First-principles data

formula & space group & system & theory & work function Φ [eV] \\
\hline
Mg2B & C2/m & (010) surface, 9.4 Å film & rMS-RPBEl & 3.6 \\
titanium zinc antimonide (Ti8ZnSb2) & C2/m, No. 12 & (100)-oriented surface, 13.5-Å-thick slab & r2SCAN+rVV10 & 4.2 \\